With hybrid DFT (HSE06), we obtain for tetragonal HfTa₅C₆ (P4/mmm, No. 123) a DOS near EF (about ±0.4 eV) of 0.240 states/eV per atom.
Calculations on a neutral missing O atom (VO) (next to 1 Ir) in orthorhombic IrIn₂O₆ (Pnnm, No. 58) (36 atoms per supercell) with DFT (r2SCAN) yield a DOS near EF (about ±0.4 eV) of 0.517 states/eV per atom.
With hybrid DFT (HSE06), we obtain for a C atom occupying a N lattice site (CN) (site 3 of 3) in trigonal HfTa₅N₆ (P3̄m1, No. 164) (on 1 of 24 sublattice sites) a DOS near EF (about ±0.4 eV) of 0.239 states/eV per atom.
Calculations on tetragonal Sr₂TaNbO₆ (P4/mmm, No. 123) with HSE12s yield a DOS near EF (about ±0.4 eV) of 0.199 states/eV per atom.
With WC, we obtain for a Ni atom occupying a Ru lattice site (NiRu) (site 1 of 4) in tetragonal Ta₃NbRu₄ (P4/mmm, No. 123) (12.5% Ni substitution) a DOS near EF (about ±0.4 eV) of 0.872 states/eV per atom.
With DFT-PBEsol, we obtain for orthorhombic GdY₃C₈ (Immm, No. 71) a DOS near EF (about ±0.4 eV) of 0.289 states/eV per atom, a DOS spin polarization near EF of -12.04 %, a largest atomic spin magnetic moment of 6.739 Bohr magnetons and an E_mix (ref. YC₂ and GdC₂, both I4/mmm) of -0.040 meV atom⁻¹.
Calculations on neutral C in an interstitial position (Cᵢ) in cubic W₃Mo₅ (Im3̄m, No. 229) (32 atoms per supercell) with WC yield a DOS near EF (about ±0.4 eV) of 0.624 states/eV per atom.
Calculations on a neutral Al-on-Ti antisite in Ti2Cu3Al (P63/mmc) (36-atom cell) with DFT-PBEsol yield a DOS near EF (about ±0.4 eV) of 0.857 states/eV per atom, a DOS spin polarization near EF of 16.01 %, a total spin moment per cell of 12.67 Bohr magnetons and a largest atomic spin magnetic moment of 0.975 Bohr magnetons.
Calculations on a Zr atom occupying a vanadium lattice site (Zr_V) (next to 4 Al, 1 Mn and 9 V) in tetragonal V₄MnAl (P4/mmm, No. 123) (on 1 of 16 sublattice sites) with MS0 yield a DOS near EF (about ±0.4 eV) of 1.010 states/eV per atom.
Calculations on an Au atom occupying a Cu lattice site (AuCu) (next to 7 Cu, 2 Ni and 3 Zn) in triclinic NiCu₇Zn₄ (P1̄, No. 2) (on 1 of 14 sublattice sites) with DFT (r2SCAN) yield a DOS near EF (about ±0.4 eV) of 0.326 states/eV per atom.
With DFT-PBEsol, we obtain for a La atom occupying a Ba lattice site (LaBa) (site 2 of 2) in trigonal Ba₃ScNb₂O₉ (P3̄m1, No. 164) (on 1 of 6 sublattice sites) a DOS near EF (about ±0.4 eV) of 0.248 states/eV per atom.
Calculations on CaF2-type PtAl₂ with rev-vdW-DF2 yield a DOS near EF (about ±0.4 eV) of 0.390 states/eV per atom.
With DFT-PBEsol, we obtain for an Al atom occupying a Ge lattice site (AlGe) (site 2 of 4) in orthorhombic Zr₂CuGe₄ (Cmcm, No. 63) (6.25% Al substitution) a DOS near EF (about ±0.4 eV) of 0.334 states/eV per atom.
Calculations on a neutral Ag vacancy (site 3 of 3) in PtAg5 (P4/mmm) (24-atom cell) with DFT-PBEsol yield a DOS near EF (about ±0.4 eV) of 0.410 states/eV per atom.
With DFT (r2SCAN), we obtain for Cu substituting for Au in hcp Au (P63/mmc) (1 in 36) (remark: doubtful) a DOS near EF (about ±0.4 eV) of 0.301 states/eV per atom.
With DFT-PBEsol, we obtain for orthorhombic ScPt₂Si (Cmcm, No. 63) a DOS near EF (about ±0.4 eV) of 0.298 states/eV per atom, a Voigt–Reuss–Hill shear modulus of 81.27 GPa, a Hill-averaged Young's modulus of 213.8 GPa, a ν_VRH of 0.315, a longitudinal acoustic velocity (polycrystalline average) of 4.944 km/s and a polycrystalline shear wave velocity of 2.569 km/s.
Calculations on a neutral Zr-on-Sn antisite (site 1 of 2) in ZrTaSn2S8 (P2/m) (24-atom cell) with HSEsol yield a DOS near EF (about ±0.4 eV) of 0.219 states/eV per atom.
Calculations on a neutral Co vacancy in Ir2CoAl3 (P4/mmm) (24-atom cell) with DFT (r2SCAN) yield a DOS near EF (about ±0.4 eV) of 0.223 states/eV per atom, a DOS spin polarization near EF of 0.72 %, a total spin moment per cell of 1.526 Bohr magnetons and a largest atomic spin magnetic moment of 0.859 Bohr magnetons.
With HSEsol, we obtain for La2Pt4Ga3Al (P-4m2) a DOS near EF (about ±0.4 eV) of 0.521 states/eV per atom.
Calculations on Zr2Pt2Te2SSe5 (Pm) with rev-vdW-DF2 yield a DOS near EF (about ±0.4 eV) of 0.217 states/eV per atom and an E_mix (ref. Zr₂Pt₂S₃Se₅ and Zr₂Pt₂Te₃Se₅, both Pm) of 25.91 meV atom⁻¹.
With DFT (LDA), we obtain for a neutral missing S atom (Va_S) (site 2 of 3) in orthorhombic MoVS₃Se (Pmm2, No. 25) (24 atoms per supercell) a DOS near EF (about ±0.4 eV) of 0.500 states/eV per atom.
Calculations on the neutral Y self-interstitial (Yᵢ) in tetragonal Y₄SnBi₂ (I4̄2d, No. 122) (28 atoms per supercell) with hybrid DFT (HSE06) yield a DOS near EF (about ±0.4 eV) of 0.738 states/eV per atom.
With hybrid DFT (HSE06), we obtain for a B atom occupying a C lattice site (BC) in tetragonal Sc₂ZrAlC (P4/mmm, No. 123) (on 1 of 6 sublattice sites) a DOS near EF (about ±0.4 eV) of 0.307 states/eV per atom.
Calculations on tetragonal ScZr₂Zn₃ (P4/mmm, No. 123) with vdW-DF3-opt1 yield a DOS near EF (about ±0.4 eV) of 0.778 states/eV per atom.
Calculations on trigonal Sc₆IrSb₂ (P31m, No. 157) with hybrid DFT (HSE06) yield a DOS near EF (about ±0.4 eV) of 0.779 states/eV per atom.
Calculations on an As atom occupying an Al lattice site (AsAl) (13-fold site) in cubic Ti₆Ir₇Al₁₆ (Fm3̄m, No. 225) (on 1 of 16 sublattice sites) with hybrid DFT (HSE06) yield a DOS near EF (about ±0.4 eV) of 0.288 states/eV per atom.
Calculations on monoclinic HfTiZr₈In₂ (C2/m, No. 12) with TM yield a DOS near EF (about ±0.4 eV) of 1.222 states/eV per atom.
Calculations on monoclinic TiMo₂Al₈ (Cm, No. 8) with hybrid DFT (HSE06) yield a DOS near EF (about ±0.4 eV) of 0.289 states/eV per atom.
Calculations on Pb substituting for In in TiAl3-type Pd3In (I4/mmm) (1 in 8) with DFT-PBEsol yield a DOS near EF (about ±0.4 eV) of 0.544 states/eV per atom.
Calculations on Rh3GeBi2 (Cm) with hybrid DFT (HSE06) yield a DOS near EF (about ±0.4 eV) of 0.405 states/eV per atom.
Calculations on a neutral missing Si atom (VSi) in orthorhombic Ca₂Pd₂Si (Fdd2, No. 43) (30 atoms per supercell) with DFT-PBEsol yield a DOS near EF (about ±0.4 eV) of 0.397 states/eV per atom.
Calculations on orthorhombic NaSrRu₂O₆ (Pmc2₁, No. 26) with hybrid DFT (HSE06) yield a DOS near EF (about ±0.4 eV) of 0.103 states/eV per atom and a largest atomic spin magnetic moment of 1.482 Bohr magnetons.